Within HSE06+BSE, SrHfO3 (R3c) (in the unit cell of SrTiO3) is found to have a BSE refractive index at 589 nm of 2.071.
BaAg2GeSSe3 (P1) was studied in DFT-PBEsol, where its enthalpy of formation equals -0.7 eV/atom.
Within TM, NaHSe (I4mm) is found to have a m_e* of 0.31 m0.
Within DFT (r2SCAN), InLaTe2 (R3m) is found to have a m_e* of 0.67 m0.
FeRu3Al4 (P4/mmm) (in the unit cell of FeNi3Al4) was studied in DFT (LDA), where its average DOS within approximately ±0.2 eV of the Fermi level equals 0.754 states/eV per atom, its spin polarization around the Fermi energy equals -9.48 % and its largest on-site spin moment equals 0.355 Bohr magnetons.
ordered Cd0.2Zn0.8Se0.4Te0.6 (R3m) (uniaxially strained by +2% along [1-100]) was studied in HISS+SOC, where its volume per atom equals 28 Å³/atom.
MgNi2In (P4/mmm) was studied in PET-OMat-S (machine-learned potential) (remark: without LO-TO splitting), where its ω_max(Γ) equals 290 cm^-1.
RbSr2O6At (R-3) was studied in r²SCAN+D3(BJ)-ATM, where its lowest zone-center optical phonon frequency (negative if imaginary) equals 86.92 cm^-1, its average ε_∞ equals 3.271, its long-wavelength refractive index n_∞ averaged over polarisation directions equals 1.809 and its extraordinary minus ordinary refractive index equals 0.039.
NaCrTiS4 (Cm) (pressure: 5 GPa) was studied in DFT (r2SCAN), where its volume per atom equals 19 Å³/atom.
Within DFT (r2SCAN), CdInAlTe4 (I-4) is found to have an enthalpy of formation of -0.5 eV/atom.
IrAs2 (P2_1/c) (in the unit cell of CoAs2) was studied in HSEsol, where its calculated min. direct gap equals 1.767 eV.
Within DFT-PBEsol, Ti3Zn2Ge (P4/mmm) (remark: without LO-TO splitting) is found to have an ω_max(Γ) of 265 cm^-1.